First-principles data

Compound	Symmetry	Case	Method	Remark	ΔEf [eV atom⁻¹]	experiment
Li5 P3 Zr1	C2/c	-	DFT-LDA	doubtful: it includes the strain energy of another functional's geometry	-0.8	-
Ag1 Li1	Cmcm	-	DFT (PBEsol)	-	-0.1	-
Mo1 N2 V1	P-3m1	-	DFT (PBEsol)	-	-1.0	-
Mg2GeZnO4	P4/mmm	-	MACE-MPA-0 (machine-learned potential)	-	-1.9	-
Hf1 N6 Nb1 Zr4	Cm	-	optB86b-vdW	doubtful: it includes the strain energy of another functional's geometry	-1.9	-
Ta2GeSi3	Amm2	-	PW91	doubtful: it includes the strain energy of another functional's geometry	-0.3	-
Mg4 P2 Pb1 Sb2	P4/mmm	-	DFT (r2SCAN)	-	-0.3	-
Pb1 S6 Ta2	C2/m	-	rev-vdW-DF2	-	-1.0	-
Al4 Ga1 N6 Sc1	Cm	-	DFT (PBE)	doubtful: it includes the strain energy of another functional's geometry	-1.3	-
NiFe	P-6m2	-	MACE-MPA-0 (machine-learned potential)	-	0.0	-
Mn2SiO4	Fd-3m	-	MS2	not the ground state; doubtful: it includes the strain energy of another functional's geometry	-2.1	Mn2SiO4 (tephroite, Pnma): formation enthalpy -413.5 kcal/mol (298 K)
B2 RuSi	-	-	PET-OMat-S (machine-learned potential)	-	-0.6	RuSi (phase not stated): formation enthalpy -15.9 kcal/mol, or -0.345 eV/atom (298 K)
Ge1 Nb2 Si3 W2	Pmm2	-	PET-OMAD-S (machine-learned potential)	-	-0.2	-
Co4 Mn5 Ni1	P4/mmm	-	PET-OMat-S (machine-learned potential)	-	-0.1	-
Ge1 Pt1 Ru1 Si1	Pm	-	PW91	doubtful: it includes the strain energy of another functional's geometry	-0.5	-
C3 Nb1 Ta2	P-3m1	-	DFT (PBEsol)	doubtful: it includes the strain energy of another functional's geometry	-0.7	-
AuGaNBr	R3m	-	PET-OMAD-S (machine-learned potential)	-	0.2	-
O6 Si2 Zr1	C222	-	DFT-LDA	-	-3.2	-
Nb1 Si2 Zr1	Pmmm	-	DFT-LDA	doubtful: it includes the strain energy of another functional's geometry	-0.5	-
Bi2 Co3 S2	C2/m	-	DFT (PBEsol)	doubtful: it includes the strain energy of another functional's geometry	-0.3	-
CdI2-type FeCl2	-	starting from the octahedral 1T polytype	rev-vdW-DF2	-	-0.8	FeCl2 (R-3m): formation enthalpy -341.79 kJ/mol (298.15 K)
InGaN2	Pna21	-	DFT (PBEsol)	doubtful: it includes the strain energy of another functional's geometry	-0.5	-
CuAu-ordered Ga0.5Al0.5As	-	-	PBE+D3(BJ)	-	-0.4	-
WSbBr	P-6m2	-	DFT (PBE)	doubtful: it includes the strain energy of another functional's geometry	0.4	-
C1 Hf1 N3 Ti3	R3m	-	DFT (PBE)	-	-1.5	-
ZrSi5Ge6	C2	-	SevenNet-l3i5 (machine-learned potential)	-	0.1	-
S5 Sb1 Ta1	I4mm	-	SevenNet-0 (machine-learned potential)	-	-0.1	-
Ge1 In1 S1 Sc1	P3m1	-	DFT-LDA	-	-0.7	-
Ga2 La1 Lu1 O6	I-42m	-	SevenNet-l3i5 (machine-learned potential)	-	-2.6	-
Al1 Ga2 N2 Sb1	P3m1	-	PET-MAD-S 1.6 (machine-learned potential)	-	-0.6	-
Au1 Co1 Cu1 Sn1	P3m1	-	DFT (PBEsol)	-	0.2	-
ordered Ga0.25Sc0.75N	Pmmm	-	DFT (PBE)	-	-1.6	-